Computed values

## w-aluminum nitride, zirconium-for-aluminum substitution, charge 0, spin 1/2, about Cs symmetry, nucleus: Al with 4 N at 1.85 to 1.90 Å, 3.2 Å from the atom with the most spin, mean of 2 alike
HSE06 hybrid DFT results
remark: the sign means little, as η is near 1
quadrupole coupling constant CQ(²⁷Al): 2.25 MHz
EFG asymmetry parameter η: 0.97

## α-Al2O3 in R-3c, Be on Al's site, charge +1, spin 1, about C1 symmetry, nucleus: Al with 6 O at 1.82 to 1.98 Å, 1.89 Å from the atom with the most spin
r2SCAN on HSE06 geometries results
quadrupole coupling constant CQ(²⁷Al): -2.34 MHz
site spin magnetisation (Voronoi-cell integration): -0.007 electrons

## β-gallium oxide, aluminum-for-gallium substitution next to a beryllium-for-gallium substitution, charge 0, spin 1/2, on the Ga site with 4 O at a mean 1.84 Å and the Ga site with 6 O at a mean 2.00 Å, about C1 symmetry, nucleus: Al with 6 O at 1.88 to 2.00 Å, part of the defect, 4.68 Å from the atom with the most spin
HSE06 hybrid DFT results
quadrupole coupling constant CQ(²⁷Al): 2.33 MHz
EFG asymmetry parameter η: 0.18
site spin magnetisation (Voronoi-cell integration): 0.000 electrons